Computed values

| formula | space group | theory | result |
|---|---|---|---|
| Sr6CaSn(BO3)6 | R-3 | r²SCAN | effective hole mass parallel to the ab plane 16 m₀; m_h* along c 35 m₀ |
| Ba7Sc7F34 | C2/m | r²SCAN | hole eff. mass (b direction) 15 m₀ |
| InBrF | C2/m, No. 12 | r2SCAN+rVV10 | hole effective mass m_h* at 2° to the [101] axis 0.53 m₀; hole effective mass m_h* at 7° to the [10−1] axis 3.2 m₀; hole eff. mass (b direction) 5.6 m₀ |
| CsLiPuCl4 | P21/m | r2SCAN+rVV10 | hole effective mass m_h* at 3° from [100] 26 m₀ |
| SiSe | Cmc2_1, No. 36 | r2SCAN+rVV10 | m_h* along c 0.54 m₀; hole eff. mass (b direction) 0.99 m₀; effective mass of holes in the a direction 3.8 m₀ |
| K2SmYO4 | P2/m | r²SCAN | hole effective mass m_h* at 3° from [100] 1.8 m₀; hole eff. mass (b direction) 1.9 m₀; hole effective mass at 3 degrees from the direction perpendicular to the ab plane 6.9 m₀ |
| K4V2O5S2 | C2/m, No. 12 | r²SCAN | hole eff. mass (b direction) 1.8 m₀; effective mass of holes in the a direction 4.6 m₀ |
| CsRhH4 | C2/c | r²SCAN | m_h* along c 0.56 m₀ |
| LiPdCl4 | P-1, No. 2 | r2SCAN+rVV10 | hole effective mass at 6° from the normal to the bc plane 4.9 m₀; hole effective mass m_h* at 17° to the [01−1] axis 13 m₀; hole effective mass m_h* at 19° to the [011] axis 44 m₀ |
| NiCr2GeO6 | R3 | r2SCAN+U | effective hole mass parallel to the ab plane 8.2 m₀; m_h* along c 3.5 m₀ |
| RbCd(NO2)3 | R3, No. 146 | r²SCAN | effective hole mass parallel to the ab plane 1.8 m₀; m_h* along c 1.9 m₀ |
| Bi2OSe2 | P4/nmm, No. 129 | r2SCAN+rVV10 | effective hole mass parallel to the ab plane 0.14 m₀; m_h* along c 21 m₀ |